formula; space group; theory; V/N [Å³/atom]
Cu1 K1 Mg1 O2; #13; GGA-PBEsol; 15.9